Simulation summary

| Compound | Space group | Case | Method | Share of the lattice thermal conductivity that is tunnelling between modes at 300 K by the Boltzmann equation in a learned potential [%] | Share of the heat-carrying phonons' scattering that is by four-phonon collisions at 300 K by the Boltzmann equation in a learned potential [%] | Free path beyond which half of the heat is carried at 300 K by the Boltzmann equation in a learned potential [nm] | Lattice thermal conductivity along a at 300 K by the Boltzmann equation in a learned potential [W/(m K)] | Lattice thermal conductivity along b at 300 K by the Boltzmann equation in a learned potential [W/(m K)] | Lattice thermal conductivity along c at 300 K by the Boltzmann equation in a learned potential [W/(m K)] | observed |
|---|---|---|---|---|---|---|---|---|---|---|
| Ag$_2$GeMgS$_4$ | #82 | temperature: 300 | Boltzmann equation in PET-MAD, on a structure that the potential relaxed and DFT didn't | 20.69 | 27.9 | 10.2 | 0.75 | 0.75 | 0.67 | - |
| MnNiO$_4$Zn | #95 | temperature: 300, grain: 20 | Boltzmann equation in PET-OMat, on a structure that the potential relaxed and DFT didn't | 1.91 | 3.4 | 159.5 | 20.50 | 20.50 | 22.70 | - |
| B$_2$C$_2$Ca | #140 | temperature: 300 | Boltzmann equation in PET-MAD, on a structure that the potential relaxed and DFT didn't | 1.75 | 7.7 | 21.9 | 37.24 | 37.24 | 14.77 | - |
| MgN$_2$Si | #33 | temperature: 300 | Boltzmann equation in PET-MAD, on a structure that the potential relaxed and DFT didn't | 0.69 | 1.9 | 181.3 | 46.42 | 49.73 | 49.53 | - |
| SZn | #216 | temperature: 300 | Boltzmann equation in PET-MAD, on a structure that the potential relaxed and DFT didn't | 1.21 | 24.4 | 401.7 | 43.45 | 43.45 | 43.45 | thermal conductivity = 27 W/(m K) (m-SZn grade), thermal conductivity = 0.26 W/(cm K), or 26 W/(m K) (zincblende, 300 K) |